First-principles data

r2SCAN predicts that Hf2CuCo3 in P6_3/mmc has a density of states within about 0.4 eV of the Fermi level of 0.773 states/eV per atom, a spin polarisation near the Fermi level of -23.67 % and a largest spin moment on one atom of 1.493 μB.

PBEsol predicts that Zn4Ga2N in I4_1/amd has a density of states within about 0.4 eV of the Fermi level of 0.251 states/eV per atom.

HSE06 gives NbFe2Co8 in C2/m a density of states within about 0.4 eV of the Fermi level of 0.383 states/eV per atom, a spin polarisation near the Fermi level of -35.30 % and a largest spin moment on one atom of 3.208 μB.

r2SCAN predicts that Pt10PbSi in Pmmm has a density of states within about 0.4 eV of the Fermi level of 0.738 states/eV per atom, a shear modulus (Hill average) of 41.10 GPa, a Young's modulus (Hill average) of 116.3 GPa, a Poisson's ratio (Hill average) of 0.415, a longitudinal speed of sound in a polycrystal of 3.829 km/s and a transverse speed of sound in a polycrystal of 1.459 km/s.